DFT results

compound  space group  theory  remark  ΔE_mix vs. Immm CsCoS2 and Immm CsRhS2 [meV atom⁻¹]
Cs2CoRhS4  Imm2  DFT-PBEsol  doubtful: the cell and its end members may not have kept one structure  9.173